Computed values

compound & symmetry & system & functional & remark & result \\
\hline
Sn$_5$Ge$_2$Si$_3$ & R3m, #160 & - & r²SCAN+SOC & - & D(E) averaged from about 0.4 eV below to about 0.4 eV above E$_F$ 0.127 states/eV per atom \\
Hf4SeS7 & - & sheet & GGA-PBE & doubtful: the cell and its end members may not have kept one structure & enthalpy of mixing from the two-dimensional end members HfS$_2$ and HfSe$_2$ of the same structure type 0.033 meV atom⁻¹ \\
zinc-blende SiGe & F$\bar{4}$3m, #216 & (110)-oriented surface, 7.8 Å layer with hydrogen surface passivation & PW91 & - & conduction band minimum below the vacuum level 3.4 eV \\
KRbAu$_2$ & Fm$\bar{3}$m, #225 & neutral vacant gold site, 32-atom supercell & PBE+D3 & doubtful & net magnetic moment of the simulation cell (spin only) 0.149 μ_B; maximum local spin moment 0.012 μ_B \\
Li$_3$AgCl$_3$Br & I4mm, #107 & (100)-oriented surface, 5.2-Å-thick slab & HSE06@PBE & - & calculated lowest direct band-gap energy E$_{dir}$ 5.137 eV \\
K$_2$PbSiTe$_4$ & C2/m, #12 & (010)-oriented surface, 8.4-Å-thick slab & GGA-PBE & - & conduction band minimum below the vacuum level 3.2 eV \\
SnSi5Ge5C & Pm & - & LAK & doubtful: it includes the strain energy of another functional's geometry & formation energy 0.3 eV atom⁻¹ \\
NbSiC$_2$ & R3m, #160 & (11$\bar{2}$0)-oriented surface, 4.8-Å-thick slab & GGA-PBE & - & electron work function 4.3 eV \\
NbW$_2$ZrSi$_4$ & Pm, #6 & - & GGA-PBEsol & - & D(E) averaged from about 0.4 eV below to about 0.4 eV above E$_F$ 0.534 states/eV per atom \\
GaAl$_4$PSb$_4$ & R3m, #160 & - & GGA-PBEsol & - & lattice parameter a 4.258 angstrom; c 52.15 angstrom \\
Mg$_3$Se$_2$S & Cmc2$_1$, #36 & (010)-oriented surface, 3.6-Å-thick slab & GGA-PBEsol & - & mean nearest-neighbor separation 2.408 angstrom; height difference between the highest and lowest nuclei in the film 1.983 angstrom; minimum nearest-neighbour distance 2.361 angstrom \\
TaWSe4 & - & Sb substituting for W in a sheet, 16.7% Sb & GGA-PBE & - & D(E) averaged from about 0.4 eV below to about 0.4 eV above E$_F$ 0.342 states/eV per atom \\